DFT results

Formula	Space group	Theory	Density [g/cm³]	Mean distance to the nearest neighbour [Å]	Lattice constant a [Å]	Lattice constant b [Å]	Lattice constant c [Å]	Mean distance from Se to its nearest neighbour [Å]
AcAg2BSe4	I222	r²SCAN	6.932	2.352	6.872	6.948	7.721	2.074